Computed values

inward hopping of B at the Si termination of ZrSi₂(021), axes c < a < b, 1.6 B atoms/nm², from its most stable site up to 2.58 Å deep to that 2.58 to 5.16 Å deep; r2SCAN+rVV10 on rescaled rev-vdW-DF2 geometries (remark: not checked against measurements; metastable, as a structure with a displaced host atom lies lower; the saddle leads to a state with a displaced host atom); overall energy barrier without zero-point correction 1.36 eV
in-plane diffusion of P in the Σ = 7 (321)[1̄11] symmetric tilt grain boundary of Ir (fcc); r2SCAN (remark: this method missed its lab check); solute segregation energy from the preferred site in bulk iridium (negative for binding) -2.00 eV
amorphous In-Zn-O with In:Zn = 5:1, O atom (bonded to 4 In; 2.45 Å from the defect) at interstitial H (charge -1; as H on metal; nearest metals Zn at 1.7 Å, In at 1.9 Å, In at 2.3 Å, In at 3.1 Å and In at 3.4 Å); r2SCAN (remark: not checked against measurements; a learned potential made the glass; usually not the lowest form at this charge; without the cell's charged background, about 0.2 eV higher per unit of positive charge; with the core hole its sign may differ); ΔE_B(O 1s, initial state) with respect to the pristine-film O average -0.33 eV; O 1s BE shift (initial state only, same atom, defective minus pristine) -0.15 eV
amorphous In₂O₃, O atom (bonded to 3 In at 2.06 to 2.22 Å), pristine structure from quench run 7; r2SCAN with semicore states (remark: such values missed their lab check; a learned potential made the glass); C_Q(¹⁷O) -1.47 MHz
amorphous Ga-Zn oxide (Ga:Zn = 2:1), Ga atom (bonded to 4 O; 3.93 Å from the defect) at interstitial H (charge -1; as a hydroxyl; nearest metals Zn at 2.3 Å, Ga at 2.4 Å, Ga at 2.5 Å, Zn at 2.6 Å and Ga at 3.3 Å); HSE06 on r2SCAN geometries (remark: such values missed their lab check; a learned potential made the glass; it may ionize in a larger cell; metals trap two of the electrons); NQCC C_Q for Ga-71 -15.2 MHz
amorphous In-Ga-Zn oxide (In:Ga:Zn = 1:2:1), Ga atom (bonded to 4 O; 3.93 Å from the defect) at interstitial H (charge +1; as a hydroxyl; nearest metals Ga at 2.4 Å, Ga at 2.5 Å, In at 2.6 Å, Ga at 2.7 Å and In at 3.0 Å); HSE06 on r2SCAN geometries (remark: such values missed their lab check; a learned potential made the glass); NQCC C_Q for Ga-71 15.1 MHz
vapor-phase exchange reaction [Hf(N(CH₃)₂)4] + Si₂H₆ → [HfH(N(CH₃)₂)3] + CH₃N(CH₃)SiH₂SiH₃; ωB97M-V//ωB97X-D3(BJ) (remark: not checked against measurements; the saddle lies below the separated products); activation enthalpy at 298 K relative to the separated reactants on the singlet surface 13.4 kJ/mol
amorphous Ga-Zn-O with Ga:Zn = 5:1, Ga atom (bonded to 4 O; 2.33 Å from the defect) at an O vacancy holding one H (charge +1; as H on metal; the missing O was bonded to 2 Ga and 1 Zn; nearest metals Ga at 1.7 Å, Zn at 2.0 Å, Ga at 2.5 Å, Ga at 2.8 Å and Ga at 3.2 Å); r2SCAN (remark: not checked against measurements; a learned potential made the glass; without the cell's charged background, about 0.2 eV higher per unit of positive charge; with the core hole its sign may differ); ΔE_B(Ga 1s, initial state) with respect to the pristine-film Ga average 0.48 eV; Ga 1s BE shift (initial state only, same atom, defective minus pristine) 0.67 eV